Simulation summary

WMoRuO9 in P4mm, biaxial ε_∥ = +1%, (110) plane by PBEsol -> calculated energy gap 0.00 eV
SbCl3 in R-3, at p = 1 GPa by HSE06@PBE -> calculated energy gap 4.28 eV
BaSrZr2O6 in Pmm2 by HSE06@PBE -> calculated energy gap 5.14 eV
LaYGeI2, sheet, -1.5% biaxial strain in its plane by LDA (VWN) -> calculated energy gap 0.20 eV
AuVO2 in R-3m, +2.25% uniaxial strain along [0001] by LDA -> calculated energy gap 0.00 eV
CuCNSe in R3m, constrained to the CuCNS lattice by B3LYP -> calculated energy gap 3.08 eV
Fe2AuNi in P2/m by PBE -> calculated energy gap 0.00 eV
AgCuAl6 in P4/mmm, +1.6% biaxial strain in the (001) plane, other dimensions held by PBE -> calculated energy gap 0.00 eV
MgZnSi2N4 in P2_1, under uniaxial strain of +1.6% in the [100] direction by PBEsol -> calculated energy gap 3.58 eV
GaSBr in Pmmn by rev-vdW-DF2 -> calculated energy gap 1.38 eV
TiMoN in Fdd2 by optB86b-vdW -> calculated energy gap 0.00 eV
CaAl2ZrO6 in I-42m, at p = 5 GPa by rev-vdW-DF2 -> calculated energy gap 2.65 eV
SnGeSi2O8 in Pm, under uniaxial strain of +2.4% in the [001] direction by LDA -> calculated energy gap 2.29 eV
NaGaF4 in R-3m by GW (G₀W₀@PBE) -> calculated energy gap 8.22 eV
ordered Ge0.2Si0.8C in R3m, constrained to the SnSi4C5 lattice by LAK -> calculated energy gap 2.71 eV
Ag2In2SeTe3 in C2, biaxial ε_∥ = -1.2%, (001) plane by PBEsol -> calculated energy gap 0.00 eV